DFT-r2SCAN predicts that the (10-10) Ta2Ni3Ge surface (P63/mmc, No. 194) (4.2-Å-thick slab) has a theoretical band gap of 0.00 eV.
DFT-HSE06 predicts that Co5CuAl6 (Cmmm, No. 65) has a theoretical band gap of 0.00 eV.
HISS gives Ti2FeIr2PdZn2 (P-4m2, No. 115) a theoretical band gap of 0.00 eV.
TM predicts that BaLaAl2O6 (P4/mmm) has a theoretical band gap of 0.00 eV.